DFT results

crystal	case	functional	result
aqueous [Ti(C10H12N2O8)(H2O)] complex	distorted pentagonal bipyramidal, singlet, ligand bound by 2 amine N and 4 carboxyl O; ligand, in any protonation state: ethylenediaminetetraacetate	B3LYP-D4/C-PCM with no outer waters	min. Ti–O bond length (ligand carboxyl O) 1.914 Å; longest Ti–O(carboxyl) bond length 1.999 Å; Ti–N_amine bond distance 2.333 Å; Ti–OH₂ distance 2.113 Å
aqueous [Ti(C2H4NO2)2(OH)2]	distorted octahedral, singlet, ligand bound by 2 amine N and 2 carboxyl O; ligand, in any protonation state: glycinate	B3LYP-D4/C-PCM with no outer waters	min. Ti–O bond length (ligand carboxyl O) 1.962 Å; longest Ti–O(carboxyl) bond length 2.005 Å; shortest bond length from Ti to the ligand's amine N 2.198 Å; longest bond length from Ti to the ligand's amine N 2.302 Å; shortest Ti–OH bond length 1.811 Å; greatest titanium–oxygen distance to coordinated OH⁻ 1.837 Å